First-principles data

With r²SCAN, we obtain for wurtzite LiCl a calculated Eg of 6.7 eV. Experiment gives LiCl (NaCl structure, Fm-3m) a band gap of 9.4 eV.
With r²SCAN, we obtain for Heusler Ni2MnSb a calculated Eg of 0.0 eV.
Calculations on KBa2SbO (P4/mmm, tetragonal) with r2SCAN+rVV10 yield a calculated Eg of 0.6 eV.
Calculations on MnO (I-4m2) with r²SCAN yield a calculated Eg of 0.4 eV. Experiment gives MnO (manganosite, Fm-3m) a band gap of 3.6 eV.
Calculations on Sr2ZnO3 (P42/mcm, tetragonal) with r²SCAN yield a calculated Eg of 0.7 eV.
Calculations on Sr2B2O5 (P4/nbm) with r²SCAN yield a calculated Eg of 5.5 eV.
Calculations on RbFe2F7 (I4/mmm, tetragonal) with r2SCAN+U yield a calculated Eg of 3.6 eV.
With r²SCAN, we obtain for SrSiO2(OH)2 (P4bm, tetragonal) a calculated Eg of 5.6 eV.